Simulation summary

[Ge(HO2)2(OH)3]⁻ in aqueous solution, trigonal bipyramidal, singlet, ligand bound by 2 O, protonated at O ×2; ligand, in any protonation state: peroxide; ωB97M-V/SMD//B3LYP-D4 with 12 explicit outer waters; intrinsic atomic orbital charge summed over the explicit outer waters -0.10 e
gas-phase dissociative electron attachment e⁻ + HfMeCl3 → HfCl3 + CH3⁻; CCSD(T)//ωB97X-D3(BJ) (remark: not checked against measurements); thermochemical threshold at 0 K 3.28 eV
rutile TiO2–ZrO2 with (001) superlattice ordering, 3 and 3 cation planes in turn, stress-free, space group Amm2, the ideal rutile cell's axes a ≤ b, single domain at 0 K and fixed strain; r2SCAN+rVV10 with PBEsol's Born charges and ε∞ (remark: this method missed its lab check; the cell is polar, so this may be a frozen ferroelectric's response; undoped rutile TiO2 comes out much too soft); out-of-plane dielectric constant between fields of ±1 MV/cm 77.1; induced dipole moment per unit volume perpendicular to the layers at 1 MV/cm 6.74 μC/cm2; stored energy density ∫E dP from 0 to 1 MV/cm normal to the layers 3.35 J/cm³
reaction Sc(acac)* → Sc* + acac* on Sc/Si-terminated ScSi(010) (axes c < a < b), acac: acetylacetonate; rev-vdW-DF2 (remark: the program warned about an electronic state); length of the breaking Sc-C bond in the transition state 3.38 Å; magnitude of the imaginary vibrational wavenumber at the saddle point, slab kept rigid 66 cm⁻¹; net QTAIM charge on the adsorbate in the transition state -0.77 e; ΔE_ZPE‡ for the forward reaction -0.04 eV
w-ZnO:Mg with Mg at 50% of cation sites, located in every other (0001) cation plane, Zn24Mg24O48 cell at zero stress, uniform ferroelectric switching through the h-BN-like structure; DFT (LDA) (remark: the same calculation in r2SCAN+rVV10 missed its lab check; real films switch at far lower fields); intrinsic Ec from the steepest slope of the path (forward) 9.6 MV/cm; Ec (intrinsic, max. path slope, backward) 9.6 MV/cm
the gas-phase dissociation ZrCpMe⁺ → ZrCp⁺ + CH3; ωB97M-V//ωB97X-D3(BJ) (remark: not checked against measurements); dissociation energy at 0 K 2.74 eV
Y3Ag3Ga8 (space group Immm), r2SCAN structure, axes a < b < c; r2SCAN + Boltzmann transport with a constant mean free path (remark: this method missed its lab check); weak-field ordinary Hall coefficient at 295 K with the magnetic field along the a axis -20.2 ×10⁻¹⁰ m³/C; 295 K ordinary Hall coeff. (low field, B along b, − for electrons, + for holes) -10.1 ×10⁻¹⁰ m³/C; ordinary Hall coefficient R0 in the low-field limit (T = 295 K, H ∥ c, negative for electrons) -9.13 ×10⁻¹⁰ m³/C; orientation-averaged normal Hall coefficient at 295 K (low field, negative for n-type conduction) -13.1 ×10⁻¹⁰ m³/C
amorphous In-Ga-Zn oxide (In:Ga:Zn = 1:2:1), nearest metal to an H on metal at interstitial H (charge -1); r2SCAN ΔSCF (remark: not checked against measurements; a learned potential made the glass; most sites include a lasting rearrangement of the glass; most sites probably have a lower form); Ga 2p binding energy shift scatter (1σ, 5 sites where the selected atom is Ga) 0.31 eV; Zn 2p binding energy shift scatter (1σ, 8 sites where the selected atom is Zn) 0.26 eV
cluster of 3 Au atoms on the bare TiC(100) surface, lowest-energy geometry found, no chemical reaction with the support; DFT-PBEsol (remark: the same calculation in r2SCAN+rVV10 missed its lab check); Eb/n relative to isolated adatoms (positive = attractive) 0.65 eV; energy required to detach a single atom from the cluster onto the bare surface as an isolated adatom 1.25 eV; energy per atom relative to the bulk metal 0.64 eV; per-atom atomization energy of the supported cluster, to free atoms and the bare surface 3.09 eV
the aqueous cleavage of the Si-C bond of Si(OH)3-C(SiH3)3 (a cluster model of SiC or SiCO) by F⁻, 3 further explicit waters, etchant at 1 mol/L, an alternative to the lowest path found, associative path; LC-ωPBE-D3(BJ)/SMD//B3LYP-D4 (remark: this method missed its lab check); activation free energy at 25 °C (largest rise from the reactants or any earlier minimum) 98.0 kJ/mol
OH-terminated amorphous Al2O3 (7.2 OH nm⁻²), C atom (bonded to 3 H and C; one of 2 alike) of intact adsorbed AlMe2(OiPr), adsorption density 0.90 nm⁻²; HSE06 ΔSCF on r2SCAN+rVV10 geometries (remark: its lab check passed, but had no case like this; one small patch, and a learned potential made the glass; the surface is metastable, as it has a lower form; a bond of the surface opens); C 1s XPS peak position on a binding-energy scale zeroed at the adsorbate-free surface's vacuum level and calibrated with one measured line 289.91 eV
Bi at the Cu Σ3 (112)[1-10] symmetric tilt GB (fcc), substituted for Cu where the boundary is most open, one solute atom per 0.63 nm² of grain boundary; DFT-r2SCAN (remark: this method missed its lab check); solute binding energy relative to a substitutional site in bulk Cu, negative if bound -0.58 eV
moly disilicide (MoSi2), surface step with line direction [001] on the (110) plane, C11b structure, unreconstructed, one layer high, from the vicinal (210) surface with terraces 6.8 Å wide; DFT-PBEsol (remark: the same calculation in r2SCAN+rVV10 missed its lab check); E_step per period along the step 1346 meV; step energy per unit length 172.1 meV/Å
gaseous HfCl3(NEt2), name: trichloro(diethylamido)hafnium; ωB97X-D3(BJ); distance from the Hf centre to the nearest ligand Cl atom 2.338 Å; longest center-to-ligand Hf–Cl distance 2.352 Å; internuclear separation R(Hf–N) 1.971 Å; minimum Cl-Hf-Cl angle 111 °; maximum Cl–Hf–Cl valence angle 112 °; smallest ∠(Cl–Hf–N) 107 °
monoclinic hafnium(IV) oxide, interstitial B (B_i), M_tot = 0 μ_B at q = +3, M_tot = 1 μ_B at q = +2, metastable state at q = +3; DD-r2SCAN (remark: one charge is never the lowest (negative U)); mass-weighted lattice relaxation ΔQ between the +3 and +2 charge states 3.21 amu^½ Å; largest atomic displacement between the +3 and +2 charge states 0.44 Å
gas-phase reaction Al(C2H5)F2 → Al(CH2)F2 + CH3; PBE0-D3(BJ) (remark: not checked against measurements); reaction enthalpy at 298 K 343.5 kJ/mol; entropy of reaction at 298 K and 1 bar 157 J/(mol K)
HCl adsorbed on amorphous Si3N4 with 4.3 NH2 and 4.3 NH per nm², coverage 0.86 per nm², reacted: split into Cl (unbound) and H (on N), 1 Cl-H bond opened; r2SCAN+rVV10 (remark: not checked against measurements; one small patch, and a learned potential made the glass; the surface is metastable, as it has a lower form; other products may be lower); energy change on reactive adsorption of the gas-phase molecule (negative if exothermic) -1.41 eV
amorphous oxide with a metal composition of In:Ga:Zn = 4:2:3, In atom (bonded to 5 O and 1 H; to 6 O without the defect; 2.34 Å from the defect) at an O vacancy holding one H (charge +1; as H on metal; the missing O was bonded to 3 In and 1 Zn; nearest metals In at 2.1 Å, In at 2.3 Å, Zn at 2.3 Å, In at 2.4 Å and Zn at 3.2 Å); HSE06 on r2SCAN geometries (remark: such values missed their lab check, which had only other elements; a learned potential made the glass); ¹¹⁵In C_Q -126 MHz
CuAu-I ordered GaInAs2 (space group P-4m2), Ga-site Zr (Zr_Ga), In and Ga in alternate (001) planes (the real alloy is mostly random), charge +1, atom: As with 1 Ga at 2.49 Å, 1 Zr at 2.60 Å and 2 In at 2.66 Å, 2.6 Å from the defect; r2SCAN ΔSCF (remark: such values missed their lab check; one k-point can split like atoms by about 0.3 eV); ΔBE(As 3d) vs. defect-free bulk 0.10 eV; As 3d BE shift due to initial-state effects, relative to the perfect lattice 0.05 eV; final-state term of the As 3d CLS (referenced to the defect-free bulk) 0.05 eV
alpha-quartz silicon(IV) oxide (space group P3_221), O-site C adjacent to O-site C (C_O–C_O), charge -1, C1 symmetry, atom: the other of the defect's two C, with 1 C and 2 Si as neighbours; DFT-r2SCAN; Einstein frequency along the stiffest axis (all other atoms fixed) 960 cm⁻¹; single-atom vibrational frequency along the axis of intermediate stiffness with all other atoms frozen 860 cm⁻¹; lowest principal Einstein frequency of the atom with the rest of the lattice held fixed 412 cm⁻¹
amorphous oxide with a metal composition of In:Ga:Zn = 1:3:2, O atom (bonded to 1 In and 2 Ga; 3.99 Å from the defect) at an O vacancy holding one H (charge +1; as H on metal; the missing O was bonded to 2 In, 1 Ga and 1 Zn; nearest metals In at 2.1 Å, In at 2.2 Å, Ga at 2.2 Å, Zn at 2.6 Å and Zn at 3.6 Å); HSE06 on r2SCAN geometries (remark: such values missed their lab check; a learned potential made the glass); ¹⁷O quadrupole coupling C_Q (eQV_zz/h) 4.66 MHz
boron nitride (BN) (space group F-43m), glide on (111) with slip vector 1/2[1-10], shuffle-type slip, both in-plane axes shortened by 2%; PBEsol on r2SCAN geometries (remark: not checked against measurements); unstable stacking fault energy γ_usf with in-plane relaxation also allowed 6600 mJ/m²
MgF2 (110), reaction Mg* + F* + HCOOH(g) → Mg(HCOO)* + HF(g) at a top Mg atom (originally bonded to 5 F), 1.58 nm² surface cell; RPBE//r2SCAN+rVV10 (remark: not checked against measurements); ΔE_uptake of the ligand 0.10 eV
amorphous In-Ga-Zn oxide (In:Ga:Zn = 10:1:1), In atom (bonded to 5 O; 3.56 Å from the defect) at an O vacancy holding two H (charge 0; as two H on metals; the missing O was bonded to 2 In, 1 Ga and 1 Zn; nearest metals Ga at 2.2 Å, Zn at 2.2 Å, In at 2.2 Å, In at 2.3 Å and In at 3.6 Å); HSE06 on r2SCAN geometries (remark: such values missed their lab check, which had only other elements; a learned potential made the glass); ¹¹⁵In C_Q -129 MHz
nickel (Ni) (space group Fm-3m), substitutional Nb dopant (Nb_Ni); DFT-PBEsol (remark: the same calculation in RPBE missed its lab check); Ω_rel 6.2 Å³; strain derivative of the formation energy under tensile biaxial strain in the (111) plane -125 meV/%; dE_f/dε (uniaxial stress ∥ [100], tensile ε > 0) -24 meV/%
wurtzite gallium mononitride (space group P6_3mc), Ga vacancy defect adjacent to interstitial F (Vac_Ga–F_i), charge -1, spin 1/2, about C1 symmetry, nucleus: N with 4 Ga at 1.94 to 1.96 Å, 2.93 Å from the atom with the most spin; PBEsol on HSE06 geometries; ¹⁴N Fermi contact hyperfine constant 3.00 MHz; axial part b of the ¹⁴N hyperfine interaction (A∥ = a_iso + 2b) 1.88 MHz; e²Qq/h (¹⁴N) -0.17 MHz; integrated spin magnetization in the atom's Voronoi volume 0.034 electrons
S substituting for W at the tetragonal WSi2(110)/Ta-terminated WC-type TaN(0001) coincidence interface, interfacial solute density of one atom per 0.71 nm², 4:9 surface cells in coincidence at 0.2°, TaN side strained by 3.1% and 2.3%; RPBE (remark: the same calculation in r2SCAN missed its lab check; an idealized interface, with no sites tried inside the TaN; the conductor would break within itself first); solute-induced change in the work of separation per solute atom in the Rice-Wang model, solute on the TaN side after fracture (negative = embrittling) -4.72 eV
the gas-phase dissociation V(O)Me2 → VMe2 + O; B2GP-PLYP-D3(BJ)//ωB97X-D3(BJ) (remark: not checked against measurements); BDE at 0 K 6.84 eV
P substituting for Si at the Σ11 (113)[1-10] symmetric tilt grain boundary in fluorite CoSi2, 1.07 solute atoms per nm²; DFT-PBEsol (remark: not checked against measurements); lowest segregation energy relative to the same kind of site in bulk CoSi2 (negative if bound) -0.25 eV
metallic silver (Ag) (space group Fm-3m), vacancy (Vac_Ag); DFT-r2SCAN; point-defect relaxation volume from a 216-site supercell calculation -5.8 Å³; vacancy-to-nearest-Ag distance 2.86 Å
ZrAl3-type TlPd3 (space group I4/mmm), geometry optimized at the r²SCAN level; LAK; ballistic conductance per unit area across the (001) plane 0.203 ×10¹⁵ S/m²; ballistic conductance per unit area across the (100) plane 0.216 ×10¹⁵ S/m²; ballistic conductance per unit area across the (110) plane 0.210 ×10¹⁵ S/m²; ballistic conductance per unit area across the (101) plane 0.213 ×10¹⁵ S/m²; ballistic conductance per unit area across the (111) plane 0.211 ×10¹⁵ S/m²
O-transfer step from adsorbed HCOO to the Mo(110) surface, HCOO* → HCO* + O*; harmonic transition-state theory on r2SCAN+rVV10//rev-vdW-DF2 (remark: the same calculation in rev-vdW-DF2 missed its lab check on barriers); 200 °C forward rate constant, log10(k/s⁻¹) 10.7; 300 °C forward rate constant, log10(k/s⁻¹) 11.1; 400 °C forward rate constant, log10(k/s⁻¹) 11.4; lg(k_rev/s⁻¹) at 300 °C, site-normalised, unit coverages -3.3